According to optPBE-vdW, Ga4BP4Sb in #160 (external pressure of 3 GPa) has a density of states within about 0.2 eV of the Fermi energy of 0.111 states/eV per atom.

According to r2SCAN+SOC, TiNbV4 in #216 has a density of states within about 0.2 eV of the Fermi energy of 1.909 states/eV per atom.

According to PBEsol+SOC, Mo2RhS2Se4 in #156 has a density of states within about 0.2 eV of the Fermi energy of 0.282 states/eV per atom.

At the EV93 level, monoclinic WP2 shows a density of states within about 0.2 eV of the Fermi energy of 0.294 states/eV per atom.